DFT results

- unpassivated Pt(111) surface, reaction NH2* → NH* + H* (ligand's decomposition on a metal; following NH3 → NH2* + H), in-plane supercell area 1.07 nm²: RPBE//r²SCAN+rVV10 (remark: not checked against measurements; its electronic state is in doubt) activation energy E_a 1.34 eV, reverse barrier height E_b,rev 0.99 eV
- TiAl3 (I4/mmm), Ir migration by the vacancy mechanism, starting from Ir on Al's site and a vacancy of Al, whose lowest pair has Ir moved to Ti's site: PBEsol on r²SCAN geometries (remark: not checked against measurements; the host rearranges differently round the pair and the lone vacancy) solute–vacancy binding enthalpy at 0 K (positive when the pair is bound) 0.37 eV
- amorphous mixed oxide of indium, gallium and zinc in the atomic proportions 1:1:4, Ga atom (bonded to 4 O; 3.32 Å from the defect) at an O vacancy with one H 2.1 Å away (charge -1; as H on metal; the missing O was bonded to 1 Ga and 2 Zn; the metals nearest to the vacant site are Ga at 1.5 Å, Zn at 1.6 Å, Zn at 1.9 Å, Ga at 3.3 Å and Zn at 3.4 Å): r2SCAN (remark: not checked against measurements; a learned potential made the glass; it may ionize in a larger cell; metals trap two of the electrons, and in HSE06 such forms are almost never as stable as charge +1; without the cell's charged background, about 0.2 eV higher per unit of positive charge; with the core hole its sign may differ) ΔE_B(Ga 1s, initial state) with respect to the pristine-film Ga average -0.10 eV, Ga 1s BE shift (initial state only, same atom, defective minus pristine) -0.04 eV
- amorphous Hf2Si2O5N2, reaction Si-O + HCl → Si-Cl + H-O of one molecule with one Si-O bond, at one 1.6 Å bond picked for a low transition state and for a low product, with the attacked Si bonded to 3 O and 1 N, and the leaving O to 1 Si and 1 Hf at an angle of 137° to the bond, at the transition state: r²SCAN+rVV10 (remark: a learned potential made the glass; the attacked bond doesn't fully break; a higher saddle may lie on the way) Bader charge on Si at the site of attack 3.18 e, Bader charge on the leaving O atom -1.47 e, atoms-in-molecules (AIM) net charge of the molecule's chlorine -0.64 e, partial charge (Bader) on the transferred H 0.55 e
- amorphous InGaZnO₄ (a-InGaZnO₄), O atom (bonded to 2 In and 2 Zn; 3.04 Å from the defect) at an O vacancy holding one H (charge -1; as H on metal; the missing O was bonded to 2 In and 2 Zn; nearest metals Zn at 1.8 Å, Zn at 2.0 Å, In at 2.1 Å, In at 2.6 Å and Zn at 3.8 Å): LAK on r²SCAN geometries (remark: such values missed their lab check; a learned potential made the glass; it may ionize in a larger cell; metals trap two of the electrons, and in HSE06 such forms are almost never as stable as charge +1) ¹⁷O quadrupolar coupling constant C_Q -3.11 MHz
- NO adsorbed on Ru(0001) precovered with 2.9 PF3 per nm², 1.02 nm² cell: r²SCAN+rVV10//rev-vdW-DF2 (remark: the same calculation in rev-vdW-DF2 missed its lab check on clean surfaces) adsorption energy E_ads (negative = bound) -2.86 eV, ΔE_ads relative to the clean surface (positive = weaker adsorption) 0.04 eV
- vacancy of Mo beside O on Se's site in free-standing monolayer 2H-MoSe2: HSE06 (remark: such values missed their lab check) ε(1-/0) − E_v 0.99 eV, E_c − ε(1-/0) 0.99 eV, vacuum-referenced (0/-1) charge transition level -4.73 eV
- amorphous mixed oxide of indium, gallium and zinc in the atomic proportions 1:3:2, O vacancy (charge +1; the missing O was bonded to 3 Ga; nearest metals Ga at 2.1 Å, Ga at 2.5 Å, Ga at 2.6 Å, Zn at 2.7 Å and Ga at 3.5 Å): HSE06 (remark: not checked against measurements; a learned potential made the glass) energy relative to the average of the states with one more and one fewer electron (positive means this form is never stable) 1.25 eV
- SiH₃CH₃* → CH₃* + SiH₃* on C54-TiSi₂(111) (Si-terminated) with 4.4 CH₃CH(CH₃)O/nm² preadsorbed, slab cell with a surface area of 1.36 nm²: harmonic transition-state theory on r²SCAN+rVV10//rev-vdW-DF2 (remark: the same calculation in rev-vdW-DF2 missed its lab check on clean surfaces' barriers; the surface itself rearranges; the layer rearranges into a higher form than its reference, and a lower one may exist; an adsorbed state may be short-lived; the layer has a lower arrangement that the search missed; counts from the reactant's rearranged layer; the top may be too high, as its layer is in a higher form than the reactant's; the search may have missed a lower arrangement of the layer) base-10 logarithm of the per-site reverse rate constant in s⁻¹ at 300 °C and unit coverages 2.3
- the aqueous cleavage of the Ge-Si bond of GeH2F-SiH3 (a cluster model of SiGe) by water, 3 further explicit waters, in pure water, direct path with no adduct: ωB97M-V/SMD//B3LYP-D4 (remark: this method missed its lab check) Gibbs free energy of the reactant complex relative to the separated reactants at 25 °C 18.1 kJ mol⁻¹, free energy of activation for Ge–O bond formation with Ge–Si bond cleavage and 3 hydrogen transfers at 25 °C, measured from the isolated reactants 166.1 kJ mol⁻¹, Gibbs energy ΔG of the post-reactive complex relative to the reactants at infinite separation (25 °C) -6.5 kJ mol⁻¹
- amorphous HfO₂ capacitor with Ti₃AlC(001) electrodes, Al atom (bonded to 1 C at 2.17 Å, 5 Ti at 2.90 to 3.06 Å and 1 Hf at 3.33 Å; bonded to the added C; in the electrode's outer plane) at C on O's site (0.4 Å outside the electrode's outer plane) in a stack: LAK ΔSCF on r²SCAN geometries (remark: atoms' shifts narrowly missed their lab check; one small model of the interface; includes a wider rearrangement of the stack; atoms move off their sites; the stack's own moments are left out; the frozen core made Al's shifts 12% off in test molecules) Al 2p core-level shift relative to the mean binding energy inside the defect-free electrode 0.41 eV
- baddeleyite-type HfO₂, F_O-Sc_Hf associate, charge -1, spin 1/2, on the O site with 3 Hf at a mean 2.08 Å, about C1 symmetry, nucleus: Hf with 7 O at 2.05 to 2.24 Å, 3.39 Å from the atom with the most spin: PBEsol on HSE06 geometries Voronoi atomic spin population ρ 0.038 electrons
- dissociation of Al(acac)(CH₃)₂* into Al(CH₃)₂* and acac* (acac = acetylacetonate) at Cu(111), acac: acetylacetonate: rev-vdW-DF2 (remark: DFT didn't follow the whole path) r(Al···O) of the scissile bond in the transition structure 3.17 Å, abs(ν_imag) at the TS, rigid slab 66 cm-1, q_ads(TS), net Bader charge -0.18 e, zero-point energy correction to the forward activation energy -0.06 eV
- reaction [Sc(C₃H₂O₄)(H₂O)₄]⁺ + H₂O = [Sc(C₃H₂O₄)(OH)(H₂O)₄] + H⁺ in water, ligand, in any protonation state: malonate: r²SCAN-D4/SMD//B3LYP-D4 with 12 explicit outer waters (remark: the same calculation in ωB97M-V/SMD missed its lab check; the method's mean absolute error on like measurements is 2.6 log units) acid dissociation constant (pKa) at 25 °C 5.8
- Ga1 N1, Na_Ga, charge -1, Cs but nearly C3v symmetry, local vibrational mode: the 3rd highest of 8, mostly of atoms other than the defect's Na: HSE06 at r²SCAN's lattice (remark: may lie within the host's longitudinal optical band) ω_harm 768 cm-1
- Q³ α-cristobalite SiO₂(101) surface (4.9 SiOH nm⁻²), band of the O-H stretch of hydrogen-bonded OH bonded to Si (one mode per cell) at the reacting site after the step O-SiMe3* + ZrCl4 → O-ZrCl3* + SiMe3Cl (earlier: SiMe3(NMe2) binds at O-H and loses NMe2 as HNMe2), 1.6 nm² per periodic cell: PBEsol (remark: not checked against measurements; the product may have lower forms; rough, from few k-points) per-cell infrared absorption intensity summed over x and y in the surface plane 830 km/mol
- porous organosilicate glass (SiCOH) with two methyl groups to three Si (modelled as Si27C18O45H54), reaction Si-CH3 + CH3OH → Si-OCH3 + CH4 of one molecule with one Si-CH3 bond, at one 1.85 Å bond picked for a low product, with the attacked Si bonded to 3 O and 1 C, and the leaving C to 3 H and 1 Si at angles of 111°, 111° and 112° to the bond, in the product: r²SCAN+rVV10 (remark: the glass is a bond-switching model) distance of the molecule's oxygen atom from the attacked silicon atom 1.62 Å
- the reaction CH3OH* → CH2OH* + H* on Rh(211) precovered with 1.7 (EtCp) per nm², 1.78 nm² cell: harmonic transition-state theory on RPBE//rev-vdW-DF2 (remark: any barrier to entering the layer is left out) log₁₀ of the reaction probability per gas-surface collision at 300 °C, without blocking by the layer -9.6
- ferroelectric LiNbO₃ (R3c, #161), vanadium atom occupying a Nb lattice site: DD-RSH-CAM (remark: this method missed its lab check on levels) zero-phonon line energy E_ZPL for capture of a hole by the defect with charge -1 3.22 eV, Franck–Condon relaxation energy on hole trapping by the -1 charge state 1.49 eV, mean phonon energy E_ph for capture of a hole by the -1 charge state 77 meV, HR factor S, lower limit (h⁺ capture, charge state -1) 19.4, classical barrier ΔE_b for non-radiative hole capture in the -1 charge state 0.50 eV, emission peak energy for radiative hole capture in charge state -1 1.72 eV
- Ti–O bond cleavage in Ti(OH)₃-OTi(OH)₃ (a cluster model of TiO₂) by H₂PO₄⁻ in aqueous solution, 3 added explicit waters, c(etchant) = 1 mol/L, via initial addition of the new group to the metal: PBE0-D3(BJ)/SMD//B3LYP-D4 (remark: this method missed its lab check; the change with temperature is unreliable; the metal has fewer neighbors than in many solids, so may react far more easily than its film; the metal may hold too few waters; ωB97M-V's barriers on metals are below measured ones; forms with a further bridge, which can be much lower, were left out) log10 of the pseudo-first-order Eyring rate constant per bond in s⁻¹ at 80 °C and 1 mol/L etchant 3.4, log10 of the pseudo-first-order Eyring rate constant per bond in s⁻¹ at 160 °C and 1 mol/L etchant 5.2
- Si, Au_Si-Ga_Si associate, charge +1, spin 1/2, about Cs symmetry, nucleus: Si with 4 Si at 2.33 to 2.36 Å, 6.14 Å from the atom with the most spin, mean of 2 alike: PBEsol on HSE06 geometries (remark: the isotropic part lacks core polarization) ²⁹Si isotropic hyperfine coupling constant -7.83 MHz, axial component b of the ²⁹Si hyperfine tensor (A∥ = a + 2b) -3.49 MHz
- a-Si₃N₄ with 4.3 NH₂/nm² and 4.3 NH/nm², etch step (*N)2Si(OH)2 + H2O(g) → (*N)Si(OH)3 + *NH (H2O breaking the Si-N back bond; once the site has reacted with 1 H2O), Si center, neighbors before reaction O (1.65 Å), O (1.66 Å), N (1.74 Å) and N (1.74 Å), scission of the 1.74 Å bond, 1.16 nm² cell: transition-state theory on RPBE//r²SCAN+rVV10 (remark: r2SCAN+rVV10 missed its lab check on barriers; its edge-sharing tetrahedra may be unusually reactive; one patch of a glass that a learned potential made; one site of one small amorphous model; the surface is metastable, as it has a lower form) log₁₀[r(1 Torr, 25 °C)/s⁻¹] for reaction from the gas phase (r per free site) -19.8, log₁₀[r(1 Torr, 250 °C)/s⁻¹] for reaction from the gas phase (r per free site) -10.6, log₁₀[r(1 Torr, 600 °C)/s⁻¹] for reaction from the gas phase (r per free site) -5.5, log10 of the elementary-step rate constant in s⁻¹ from the adsorbed state at T = 25 °C -11.0
- aq. reaction producing NH₂Br + AlBr(OH)₂(H₂O) from Br₂ + Al(OH)₂(NH₂)(H₂O), 1 M undissociated species in pure water, implicit solvent only: ωB97M-V/C-PCM//B3LYP-D4 (remark: checked against only a few measurements) ΔG_rxn at 25 °C 37.9 kJ mol⁻¹
- Hf₀.₅Zr₀.₅O₂ (polar orthorhombic, No. 29) doped with Al and Ta on 6.25% and 6.25% of the cation sites respectively, epitaxially strained to the (001) plane of the polar phase at -2% biaxial strain, in its own lowest-energy orientation, single Hf₁₄Zr₁₄Al₂Ta₂O₆₄ SQS: LDA (remark: not checked against measurements) theoretical band gap (counting any defect levels) 3.68 eV